Simulation summary

crystal, system, functional, ⟨d(Ge–F)⟩ [Å], average Ge–O(hydroxide) bond length [Å], number of hydrogen bonds accepted from the solute by outer-shell water molecules, number of hydrogen bonds accepted from outer-sphere water molecules
aqueous [GeF2(OH)3]⁻, "trigonal bipyramidal, singlet", B3LYP-D4/C-PCM with 12 explicit outer waters, 1.875, 1.795, 2, 5
[GeF(OH)4]- in aqueous media, "trigonal bipyramidal, singlet", B3LYP-D4/C-PCM with 12 explicit outer waters, 1.889, 1.828, 4, 6